Calculated properties

Q: What does r2SCAN give for Ta at the Σ7 (321)[-111] symmetric tilt grain boundary in bcc Mo (solute on the Mo site 0.8 Å away from the interface plane, boundary area of 0.93 nm² per solute atom) (remark: this method missed its lab check)?
A: The ΔE_seg (bulk Mo substitutional reference, negative = exothermic segregation) is 0.11 eV.